Simulation summary

compound; system; functional; remark; harmonic vibrational frequency [cm-1]
Si(111) with each topmost Si atom capped by a single H; band of the symmetric Mo-O stretch of O bonded to Mo (one mode per cell) at the reacting site after the step Si-H* + MoO2Cl2 → Si-MoO2Cl* + HCl, simulation cell of 1.2 nm²; PBEsol; the product may have lower forms; 994